DFT results

theta-TaN (P-6m2), (11-20) surface, 8.8 Å film; GGA-PBEsol; surface energy per unit area 3.47 J/m^2
Cs2NaCrF6 (cesium sodium chromium fluoride) (No. 225), (1 1 0) slab, 6.1 Å film; r2SCAN meta-GGA; surface energy per unit area 0.42 J/m^2
LaZrTe3 (lanthanum zirconium telluride) (No. 12), (0 0 1) slab, 9.4 Å film; GGA-PBEsol; surface energy per unit area 0.34 J/m^2
intermetallic Zr4ZnGa(1 0 1) (No. 124), 8.2 Å film; r2SCAN+SOC (remark: doubtful: it includes the strain energy of another functional's geometry); surface energy per unit area 1.73 J/m^2
Cs2MgSnTe4 (I-42m), (100) surface, 13.6 Å film; PBEsol+D3(BJ) (remark: doubtful: it includes the strain energy of another functional's geometry); surface energy per unit area 0.38 J/m^2
intermetallic SrRhGa3(1 0 0) (No. 107), 10.8 Å film; GGA-PBEsol; surface energy per unit area 1.03 J/m^2
intermetallic Mg5Rh4In(1 1 0) (No. 123), 8.8 Å film; HSE06 hybrid DFT (remark: doubtful: it includes the strain energy of another functional's geometry); surface energy per unit area 1.41 J/m^2
SrHN(0 1 0) (No. 63), 12.6 Å film; GGA-PBEsol; surface energy per unit area 0.62 J/m^2
intermetallic Zr3FeCu(1 0 0) (No. 12), 3.9 Å film; GGA-PBEsol; surface energy per unit area 1.92 J/m^2
intermetallic LaPd5Ag2(1 0 0) (No. 139), 6.2 Å film; GGA-PBEsol; surface energy per unit area 1.44 J/m^2
Hf3C2N(10-10) (No. 164), 11.2 Å film; r2SCAN meta-GGA; surface energy per unit area 4.10 J/m^2
V2Mn3CoSi2 (vanadium manganese cobalt silicide) (No. 160), (11-20) slab, 9.9 Å film; PET-OMat-S (machine-learned potential); surface energy per unit area 2.49 J/m^2